Calculated properties

1. scheelite-type silver pertechnetate (space group I4<sub>1</sub>/a, no. 88): HSE theoretical minimum direct band gap 2.93 eV
2. LuTaO4 (space group I41/a): HSE theoretical minimum direct band gap 6.14 eV